Simulation summary

GGA-PBEsol predicts that the (11-20) face of magnesium iridium rhodium germanide Mg4IrRhGe2 (P-6m2) (slab thickness = 4.3 Å) has a calculated band gap of 0.00 eV.

GGA-PBEsol predicts that the (110) face of HfZrCoNi intermetallic (Amm2) (slab thickness = 5.0 Å) has a calculated band gap of 0.00 eV.

mTASK predicts that Tm2Pd2In (P4/mbm) has a calculated band gap of 0.00 eV.

HISS predicts that In5Sn6 intermetallic (C2/m) has a calculated band gap of 0.00 eV.

HSE06 predicts that Pt2SnBi intermetallic (P-6m2) has a calculated band gap of 0.00 eV.

HISS predicts that the (001) face of barium magnesium sulfide BaMgS2 (Pnma) (slab thickness = 13.8 Å) (remark: doubtful: the cell's symmetry or starting geometry may have kept it from a lower structure) has a calculated band gap of 3.57 eV.

HSE06 gives a (101) film of NbIr (about 9 Å thick, with Mn for the outermost Nb) a calculated band gap of 0.00 eV.

optB88-vdW gives the (100) face of niobium telluride Nb2Te3 (C2/m) (slab thickness = 6.2 Å) a calculated band gap of 0.00 eV.

HISS gives Sr2CN2F2 (P-3m1) a calculated band gap of 5.55 eV.

HISS gives ScAsSe(001) surface (Pnma) (slab thickness = 9.0 Å) a calculated band gap of 0.85 eV.

GGA-PBEsol predicts that Sc6BiO12 (R-3) has a calculated band gap of 0.00 eV.

r²SCAN gives the (100) surface of Ti5Au2Al (I4/mmm) (10.0 Å film) a calculated band gap of 0.00 eV.